* ordered ErTe0.5S0.5 (No. 166): PET-OMat-S (machine-learned potential) enthalpy of formation -1.6 eV atom⁻¹
* cubic NaNbO3, at 2 GPa: HSE (remark: without LO-TO splitting) top zone-centre optical mode 549 1/cm
* Ba2YFe3O8 (No. 123), under biaxial strain of -2.25% in the (100) plane, other dimensions fixed: GGA-PBEsol (remark: doubtful) strain energy per atom 13.75 meV/atom, mean in-plane stress σ_∥ (positive = tensile) -7.841 GPa
* NaAg3HfTe4 (No. 215), [001] axis strained uniaxially by +2.4%: HSE calculated energy band gap 2.3 eV
* HfZrVS6 (R3): MGGAC calculated energy band gap 0.0 eV
* TaPt6Ge (No. 123): r²SCAN C33 318.4 GPa, C44 52.47 GPa, Poisson's ratio (Voigt–Reuss–Hill average) 0.374, aggregate compressional wave velocity V_P 4.145 km/s, isotropic aggregate V_S 1.862 km/s, Debye temperature from elastic constants 250.8 K
* TiRhCuSn (F-43m): GGA-PBEsol lowest zone-centre optic mode frequency (negative when imaginary) 107.4 1/cm
* Mg5Ag6In (Immm): r²SCAN+SOC average DOS within approximately ±0.4 eV of the Fermi level 0.252 states/eV per atom
* Zn8S6TeSe (Pm): SevenNet-0 (machine-learned potential) enthalpy of formation -0.7 eV atom⁻¹
* HfAg8 (No. 139): SevenNet-0 (machine-learned potential) bulk elastic modulus 93 GPa
* BaRh3Zn2 (No. 191), under biaxial strain of -3.6% in the (0001) plane, other dimensions fixed: PET-OMat-S (machine-learned potential) strain energy per atom 38.86 meV/atom, mean in-plane stress σ_∥ (positive = tensile) -10.15 GPa
* Al2FeCu2 (No. 139): MS-PBEl (remark: doubtful: it includes the strain energy of another functional's geometry) enthalpy of formation -0.3 eV atom⁻¹